Simulation summary

Formula	System	Method	Remark	Segregation energy relative to a substitutional site in bulk RhAl (negative = favorable segregation) [eV]
Cl substituting for Al at the Σ3 (112)[1-10] symmetric tilt grain boundary in CsCl-type RhAl	substituting on the most open Al site, one solute atom per 0.87 nm²	r2SCAN	not checked against measurements	-0.75
Cl on the Al site at the coincidence interface between RhAl(110) and O-terminated α-quartz SiO2(0001)	substituting for Al on the interface plane, one solute atom per 1.25 nm², matched at 10:6 surface cells, rotated by 0°, SiO2 strained by 0.9% and -1.1%	r2SCAN	not checked against measurements; an idealized interface, with no sites tried inside the SiO2; the partner has distorted; a lower structure may exist; a lower, rearranged form isn't counted; the solute relaxes over 1 Å off that site	-2.50